Simulation summary

Calculations on an O vacancy defect complexed with Si substituting for Al in α-Al2O3 (charge -1, atom: O with 1 Si at 1.84 Å and 3 Al at 1.86 to 2.14 Å, 1.8 Å from the defect) with r²SCAN ΔSCF (remark: such values missed their lab check) yield a core-level O 1s binding-energy shift (relative to the perfect crystal) of -0.03 eV, an initial-state part of the O 1s shift (relative to the perfect crystal) of 0.33 eV and a final-state (screening) part of the O 1s shift (relative to the perfect crystal) of -0.36 eV. With r2SCAN, we obtain for an In atom (bonded to 5 O; 3.98 Å from the defect) at interstitial H (charge +1; as a hydroxyl; nearest metals In at 2.6 Å, In at 2.8 Å, In at 2.9 Å, In at 3.2 Å and In at 3.3 Å) in In2O3 in the amorphous state (remark: not checked against measurements; a learned potential made the glass; without the cell's charged background, about 0.2 eV higher per unit of positive charge; with the core hole its sign may differ) an initial-state In 1s binding-energy shift (relative to its element's mean in the defect-free film) of -0.16 eV and an initial-state In 1s binding-energy shift (relative to the same atom without the defect) of 0.01 eV. With B2GP-PLYP-D3(BJ)//ωB97X-D3(BJ), we obtain for bond scission in a free Ir(CO)3(NO) molecule to form Ir(CO)3 and NO (remark: not checked against measurements) a bond dissociation energy at 0 K of 2.51 eV. With DD-r²SCAN, we obtain for Ta substituting for Hf in ferroelectric orthorhombic HfO2 (M_tot = 0 μ_B at q = -3, M_tot = 1 μ_B at q = -4) a mass-weighted displacement ΔQ between the charge states (-3/-4) of 7.93 amu^½ Å and a largest displacement of an atom between the charge states (-3/-4) of 0.44 Å. With PBEsol + Landauer transport, we obtain for the Σ31 (7-32)[11-2] symmetric tilt grain boundary in fcc Cu (remark: the same calculation in r2SCAN missed its lab check; a lower structure may exist) a specific resistance of 0.0933 fΩ m², a mean electron reflection probability of 9.62 % and a Landauer conductance per area of 1.031 ×10¹⁵ S/m². Calculations on oxygen vacancy, low-density amorphous InGaZnO4, 5.24 g/cc (S7 (168-atom structural model)) with DD-PBE0 (remark: a learned potential made the glass; not checked against measurements; corrected for the glass's own relaxation; a lower path may be missing) yield a long-range migration barrier from the deepest site (charge +2) of 1.52 eV. Calculations on a Zn atom (bonded to 4 O; to 5 O without the defect; 2.28 Å from the defect) at an O vacancy (charge 0; the missing O was bonded to 1 In, 1 Ga and 2 Zn; nearest metals Ga at 1.5 Å, Zn at 1.5 Å, Zn at 2.3 Å, In at 2.7 Å and Ga at 3.4 Å) in amorphous 1:3:2 indium-gallium-zinc oxide with r2SCAN (remark: not checked against measurements; a learned potential made the glass; with the core hole its sign may differ) yield an initial-state Zn 1s binding-energy shift (relative to its element's mean in the defect-free film) of 0.47 eV and an initial-state Zn 1s binding-energy shift (relative to the same atom without the defect) of 0.56 eV. Calculations on a surface Si atom (bonded to 3 Si, and to O of the adsorbate; 1.5 Å below the adsorbate-free surface's top heavy atom) beside reacted acetone (turned into C3H7O (with H from the slab, on Si)) on Si(100)-(2×1), with one OH and one H on each dimer, and every OH on the same side of the row (coverage 0.85 per nm²) with PBEsol ΔSCF on r²SCAN+rVV10 geometries (remark: other products may be lower) yield a core-level Si 2p3/2 binding energy (from the vacuum level of the adsorbate-free surface, calibrated to one measured line) of 104.36 eV and a core-level Si 2p3/2 binding-energy shift (relative to the substrate's own line) of 0.65 eV. Calculations on an isolated system of one neutral fluorine atom and one neutral yttrium atom (unrestricted formalism, lowest electronic state obtained) with scalar-relativistic Hartree-Fock (remark: unlike r2SCAN's) yield a net number of unpaired spins (0.3 Å apart) of 2, a net number of unpaired spins (0.35 Å apart) of 2, a net number of unpaired spins (0.4 Å apart) of 2, a net number of unpaired spins (0.45 Å apart) of 2, a net number of unpaired spins (0.5 Å apart) of 2 and a net number of unpaired spins (0.6 Å apart) of 2. With optB88-vdW//r²SCAN+rVV10, we obtain for the reaction O-[C3H9Si]* + Hf(MeCp)2Me(OMe) → O-Hf(MeCp)2(OMe)* + [C3H9Si]Me (Hf(MeCp)2Me(OMe) = methoxo(methyl)bis(methylcyclopentadienyl)hafnium) at a full inhibitor layer of (dimethylamino)trimethylsilane (bound by SiMe3(NMe2) + H* → SiC3H9* + C2H7N; 2.8 per nm²) on non-crystalline SiO2 with 4.1 surface OH groups per square nanometer (A = 1.45 nm² per cell) (remark: not checked against measurements; from a constrained structure, not a true saddle; one patch of a glass that a learned potential made; the slab has a lower form) a transition-state energy (relative to the separated reactants) of 2.84 eV and an activation barrier (from the adsorbed state) of 3.81 eV. Calculations on Sb on Al's site in wurtzite AlN in P63mc (charge +2, no free-carrier scattering, 1e20 defects/cm³) with HSE06 (partly with r²SCAN force constants) + T-matrix and Boltzmann transport (remark: the same calculation in r2SCAN missed its lab check on dopants that give free carriers; the defect's scattering is probably a little low) yield a mean phonon-defect scattering rate from the force-constant change alone (2 THz) of 0.094 ns⁻¹, a mean phonon-defect scattering rate from the force-constant change alone (3 THz) of 0.60 ns⁻¹, a mean phonon-defect scattering rate from the force-constant change alone (4 THz) of 2.0 ns⁻¹, a mean phonon-defect scattering rate from the force-constant change alone (6 THz) of 12 ns⁻¹, a mean phonon-defect scattering rate from the force-constant change alone (8 THz) of 61 ns⁻¹ and a mean phonon-defect scattering rate from the force-constant change alone (12 THz) of 37 ns⁻¹. Calculations on the reaction SiH2Cl2(g) → SiH2Cl* + Cl* (dissociative adsorption; the two halves go to facing atoms of two dimer rows) at whichever two nearby dimer atoms give the lowest path (bare Ge and bare Ge) on clean Ge(001)-(2×1) (A = 2.56 nm² per surface cell) with HSE06-D3(BJ)//r²SCAN+rVV10 (remark: not checked against measurements) yield an adsorption energy before reaction (negative if bound) of -0.72 eV and a reaction energy (from the separated reactants to the product) of -1.29 eV. Calculations on HI* + * → H* + I* on Si-terminated tetragonal MoSi2(112), with * a surface site with r²SCAN+rVV10//rev-vdW-DF2 (remark: the same calculation in rev-vdW-DF2 missed its lab check) yield an activation barrier from the adsorbed reactant of 0.07 eV and an energy of the transition state relative to the gas-phase reactant of -0.27 eV. Calculations on gaseous Pb(NH2)2 with ωB97M-V//PBE0-D3(BJ) yield a ground-state spin multiplicity of 1. Calculations on an O atom (bonded to 3 In and 1 Zn; 3.10 Å from the defect) at an O vacancy holding two H (charge 0; as two H on metals; the missing O was bonded to 2 In and 2 Zn; nearest metals Zn at 2.0 Å, In at 2.1 Å, In at 2.2 Å, Zn at 2.5 Å and Zn at 3.4 Å) in amorphous 2:1:1 indium-gallium-zinc oxide with r2SCAN (remark: not checked against measurements; a learned potential made the glass; with the core hole its sign may differ) yield an initial-state O 1s binding-energy shift (relative to its element's mean in the defect-free film) of 0.40 eV and an initial-state O 1s binding-energy shift (relative to the same atom without the defect) of 0.29 eV. Calculations on the gas-phase dissociative electron attachment e⁻ + Ge(OH)3 → Ge(OH)2 + OH⁻ with ωB97M-V//ωB97X-D3(BJ) (remark: not checked against measurements) yield a thermochemical threshold energy at 0 K of 0.29 eV. Calculations on gaseous SiH2(NCMe) (name: (acetonitrile)dihydridosilicon) with PBE0-D3(BJ)//ωB97X-D3(BJ) (remark: not checked against measurements) yield a vertical ionization energy of 7.22 eV, an adiabatic ionization energy of 6.64 eV, an adiabatic electron affinity (the anion is in loosely held pieces) of 0.66 eV and an anion vertical detachment energy (the anion is in loosely held pieces) of 1.72 eV. Calculations on pseudomorphic Ag on Rh(111) with r²SCAN+rVV10 (remark: this method missed its lab check on wetting; the slab's magnetism may be an artefact) yield an energy per atom to add monolayer 1 from the unstrained bulk metal (negative if it wets) of -0.20 eV, an energy per atom to add monolayer 2 from the unstrained bulk metal of 0.09 eV, an energy per atom to add monolayer 3 from the unstrained bulk metal of 0.14 eV, a change in surface energy from the first monolayer, against the bulk metal of -0.51 J/m², a binding energy per atom of the first monolayer against free atoms (positive if bound) of 3.37 eV and an energy per atom to bury the first monolayer under the substrate's top layer of 0.71 eV. With r2SCAN, we obtain for As substituting for In in zinc-blende InP in #216 (charge state +2) a distance from As to P (the 4 nearest P) of 2.38 Å and a stretching force constant between As and P (the 4 nearest P) of 4.5 eV/Å². Calculations on the reaction of Al(CH3)3 with H2O2 to form Al(CH3)2(OOH) and CH4 in the gas phase with ωB97X-D3(BJ) yield a reaction entropy at 298 K and 1 bar of -28.8 J/(mol K) and a zero-point contribution to the reaction enthalpy of 3.1 kJ/mol. With r²SCAN+rVV10, we obtain for the reaction B-C + H2O → B-OH + H-C of one molecule with one B-C bond in SiBCN glass (H atomic fraction 8%, model stoichiometry Si28B24N54C8H10) (at one 1.61 Å bond picked as typical, with the attacked B bonded to 2 N and 1 C, and the leaving C to 1 B and 3 Si at angles of 102°, 110° and 132° to the bond, with the molecule beside it, before it reacts) (remark: the glass is a bond-switching model) a Bader charge of the attacked B of 2.17 e, a Bader charge of the leaving C of -2.75 e, a Bader charge of the molecule's O of -1.27 e and a Bader charge of the transferred H of 0.61 e. With optB88-vdW//rev-vdW-DF2, we obtain for CH3C(CH2)(CH3)N_ads → CH3C(CH2)CH3_ads + N_ads on silicon-terminated Mo3Si(110) (remark: the same calculation in rev-vdW-DF2 missed its lab check) an activation barrier from the adsorbed reactant of 1.02 eV. With harmonic transition-state theory on optB88-vdW//rev-vdW-DF2, we obtain for the surface reaction Al(CH3CH(CH2)CH3)2Cl(ads) → Al(CH3CH(CH2)CH3)2(ads) + Cl(ads) on IrAl(110) with mixed Al/Ir termination (remark: the same calculation in rev-vdW-DF2 missed its lab check on barriers; an adsorbate has partly split; the saddle has no imaginary mode on a rigid slab; the saddle is mainly another motion than the bond's breaking) a log10 of the forward rate constant in s⁻¹ (200 °C) of 10.3, a log10 of the forward rate constant in s⁻¹ (300 °C) of 10.7 and a log10 of the forward rate constant in s⁻¹ (400 °C) of 10.9. With r²SCAN+rVV10 on r²SCAN geometries, we obtain for a single Zn impurity atom in densified SiO2 glass (q = +2, E_F = E_g/2 above the VBM, average of the lowest-energy sites of all cells) (remark: not checked against measurements; the glass is a bond-switching model) a solution energy (against bulk Zn) of 2.28 eV and a solution energy (against a free Zn atom) of 0.60 eV. With ωB97M-V//ωB97X-D3(BJ), we obtain for NbBr4⁺ → Br⁺ + NbBr3 in the gas phase (remark: not checked against measurements) a dissociation energy at 0 K of 7.35 eV. Calculations on the band of the C-C stretch of CH bonded to two C and Ru (mixed with the bend of CH bonded to two C and Ru; the 3rd highest in wavenumber of 4 such; one mode per cell) at the reacting site after the step aniline → NHPh* + H* (aniline dissociates at a bond to H) on bare Ru(0001) surface (in-plane cell area of 1.0 nm²) with PBEsol (remark: the product may have lower forms) yield a mean length of the stretching bonds of 1.442 Å. Calculations on a water molecule taken up intact or as two OH groups by an amorphous oxide of indium, gallium and zinc in the atomic ratio 3:2:1 (at a site beside a void where it rests at charge 0 as two hydroxyls, with O bonded to Ga at 1.98 Å, In at 2.23 Å, In at 2.44 Å, and O bonded to Ga at 1.97 Å, In at 2.18 Å, Fermi level at the conduction band minimum, against water vapour) with HISS (remark: a learned potential made the glass; not checked against measurements, and a related check on crystals missed; without dispersion; one site in one model) yield a formation energy (charge 0) of -1.22 eV. Calculations on rocksalt-structured Zn0.67Mg0.33O with substitutional Be at a cation fraction of 16.7% (zero pressure, one Zn24Mg16Be8O48 SQS) with r²SCAN+rVV10 (remark: this method missed its lab check) yield an energy relative to the wurtzite phase of 113.9 meV per formula unit. Calculations on an O atom (bonded to 1 In and 3 Zn at 1.90 to 2.18 Å) in a-InZnO (In:Zn = 1:1) (quenched sample no. 2, free of defects) with HSE06 on r²SCAN geometries (remark: such values missed their lab check; a learned potential made the glass) yield a quadrupole coupling C_Q of ¹⁷O of 1.37 MHz. With CCSD(T)//ωB97X-D3(BJ), we obtain for the gas-phase dissociative ionization e⁻ + WH2F → WH2⁺ (rearranged) + F + 2 e⁻ (remark: not checked against measurements) a thermochemical threshold energy at 0 K of 13.98 eV. With HSE06, we obtain for Re substituting for Mo in 3R-MoS2 in #160 (chemical potentials referenced to the elemental phases) (remark: a hybrid suits this metal reservoir poorly; not checked against measurements) a formation energy with Fermi level in mid gap of 1.61 eV, a most stable charge with Fermi level in mid gap of 1 e, a formation energy with Fermi level at valence band top (charge +1) of 0.94 eV and a formation energy with Fermi level at valence band top (charge 0) of 1.93 eV. With PBEsol ΔSCF on r²SCAN+rVV10 geometries, we obtain for a C atom (bonded to 3 H and Al, and to Rh of the surface; one of 2 alike) of intact adsorbed AlMe3 on pristine Rh(111) (adsorbed at a surface density of 1.01 × 10¹⁴ per cm²) (remark: its lab check passed, but had no case like this) a core-level C 1s binding energy (from the Fermi level, calibrated to one measured line) of 283.68 eV.